Simulation summary

According to r2SCAN on HSE06 geometries, a N–N defect pair (N(O)–N(O)) in α-Al₂O₃ [R3̄c, no. 167] (charge -1, spin 1/2, about C1 symmetry, nucleus: Al with 5 O at 1.87 to 1.98 Å and 1 N at 1.88 Å, 1.88 Å from the atom with the most spin) has a quadrupole coupling constant C_Q(²⁷Al) of -6.46 MHz and a Voronoi spin population of the atom of 0.003 electrons.
According to HSE06 hybrid DFT, a native N interstitial (Nᵢ) in AlN (charge -2, spin 1/2, about Cs symmetry, nucleus: Al with 5 N at 1.90 to 1.99 Å, 1.9 Å from the atom with the most spin, mean of 2 alike) (remark: this charge is never the stable one) has a quadrupole coupling constant C_Q(²⁷Al) of 7.17 MHz, an EFG asymmetry (V_xx − V_yy)/V_zz of 0.27, a Voronoi spin population of the atom of -0.002 electrons, a s-orbital spin population in the atom's PAW sphere of -0.004 electrons and an atomic d spin population ρ_d (PAW sphere) of 0.004 electrons.